vdW-DF2 run on trigonal Mo₄S₃SeTe₄ [P3m1] finished: calculated band gap = 0.0 eV